Simulation summary

| Crystal | Symmetry | Method | Result |
|---|---|---|---|
| tetragonal BeAl₂Se₄ | I4̄ | DFT-r2SCAN | ab-plane effective electron mass 0.32 m₀; electron effective mass along the c axis 0.79 m₀ |
| rhombohedral SrZnAsBr | R3̄m | r2SCAN+rVV10 | ab-plane effective electron mass 0.10 m₀ |